First-principles data

Formula & System & Theory & Remark & Passivation reaction energy (negative if exothermic) exchanging atoms with fcc Al and Si (Fermi level at mid-gap of 4H-SiC) [eV] \\
\hline
a Si dangling bond (backed by three O) with Al in place of the Si near the interface of SiO2 on the polar faces of 4H-SiC & 4.6 Å into the amorphous SiO2 from interface 1, the Si face, (0001), of 4H-SiC against SiO2 & HISS & one site in one model; a hybrid's energy for a metal is a doubtful reference; not checked against measurements & -1.28 \\